Computed values

Ruddlesden-Popper SnBa2O4 in I4/mmm by r2SCANh -> strong-absorption edge at α = 10 × 10⁴ cm⁻¹ 5.147 eV, reflectance (589 nm) 10.55 %, refractive index at 589 nm 1.962, Im(ñ) at 589 nm 0.000, refractive index at 193 nm 2.417, Im(ñ) at 193 nm 0.432
monoclinic In5Cu2 in C2/m by r²SCAN (remark: doubtful: it includes the strain energy of another functional's geometry) -> formation energy from the elements 0.1 eV atom⁻¹
tetragonal Fe2WV3 in P4/mmm by MACE-MPA-0 (machine-learned potential) -> atomic volume 13 A^3/atom
hexagonal AlPtV in P6_3/mmc, constrained to the MnPtAl lattice by r²SCAN -> magnetic moment per atom 0.8 μB/atom